Computed values

Crystal, Space group, System, Theory, E_vac − E_VBM [eV]
CuAs2 (001), P21/c, "CuAs termination above As, from the bulk band edges", DFT-HSE06, 5.1